Simulation summary

Calculations on SnWO5 (Pm) (+1.6% biaxial strain in the (001) plane) with DFT-PBEsol yield a theoretical minimum direct band gap of 1.013 eV.
Calculations on Ti3Nb2C2N3 (Imm2) (-2.25% biaxial strain in the (001) plane) with DFT (LDA) yield a theoretical Eg of 0.0 eV.
With DFT-PBEsol, we obtain for rhombohedral NiCu₂Al (No. 166) a density of states within about 0.2 eV of the Fermi energy of 0.630 states/eV per atom, a mean carrier speed at the Fermi energy of 4.201 10⁵ m/s, an orientationally averaged unscreened plasma frequency of 5.622 eV, an ωp (basal plane) of 6.055 eV, an unscreened plasma frequency along c of 4.638 eV and a (ρλ)_avg over directions of 8.341 10⁻¹⁶ Ω m².
Calculations on tetragonal La₂CrO₄ (No. 139) with vdW-DF2 yield a net spin moment of 0.3 μB per atom.
Calculations on fluorite-type cobalt disilicide (-1.5% biaxial strain in the (111) plane) with DFT-r2SCAN yield a density of states within about 0.2 eV of the Fermi energy of 0.316 states/eV per atom, a mean carrier speed at the Fermi energy of 7.942 10⁵ m/s and an average in-plane stress (tensile positive) of -5.662 GPa.
Calculations on trigonal ordered Hg₀.₅Zn₀.₅Se (No. 156) with r²SCAN+D3(BJ) (remark: doubtful: it includes the strain energy of another functional's geometry) yield a formation energy from the elements of -0.5 eV/atom.
With DFT-PBEsol, we obtain for rhombohedral ZrTa₂Nb₂N₅ (No. 160) (remark: doubtful) a density of states within about 0.2 eV of the Fermi energy of 0.455 states/eV per atom.
Calculations on aluminum nitride (+1.6% uniaxial strain along [0001]) with DFT-PBE yield a lowest zone-center optical phonon frequency (negative if imaginary) of 231.5 1/cm.
Calculations on trigonal Sr₂In₂AlPb (No. 156) (+3.6% uniaxial strain along [1-100]) with DFT (LDA) yield a theoretical Eg of 0.0 eV.
With DFT-PBE, we obtain for rhombohedral GePtF₆ (No. 166) a volume per atom of 18 A^3/atom.
With DFT-PBE, we obtain for cubic NaBaZrBiO₆ (No. 216) (+1.2% biaxial strain in the (001) plane) (remark: doubtful) a theoretical minimum direct band gap of 1.129 eV.
With DFT-PBEsol, we obtain for Te5Se7 (P1) (+2% biaxial strain in the (001) plane, other dimensions held) an energy relative to the unstrained structure of 5.384 meV per atom and an average in-plane stress (tensile positive) of 1.760 GPa.
With DFT-PBEsol, we obtain for MgCuSn (F-43m) a density of states within about 0.2 eV of the Fermi energy of 0.340 states/eV per atom, a mean carrier speed at the Fermi energy of 9.979 10⁵ m/s, an orientationally averaged unscreened plasma frequency of 7.039 eV and a (ρλ)_avg over directions of 10.71 10⁻¹⁶ Ω m².
Calculations on orthorhombic MnCo₇ (No. 35) (+2% uniaxial strain along [100]) with DFT-PBE yield a volume per atom of 11 A^3/atom.
With PBE+U, we obtain for hexagonal BaSrV₂O₆ (No. 194) a net spin moment of 0.0 μB per atom.
Calculations on trigonal Cu₂BaGeO₄ (No. 164) with DFT-PBE yield a density of states within about 0.2 eV of the Fermi energy of 0.652 states/eV per atom, an electron spin polarization in an energy window around EF of -52.09 % and a maximum spin magnetic moment on a single atom of 0.136 μ_B.